gaseous TiEt4⁺ (doublet, rearranged, cation of: tetraethyltitanium) was studied in ωB97X-D3(BJ), where its shortest d(Ti–C) equals 2.023 Å.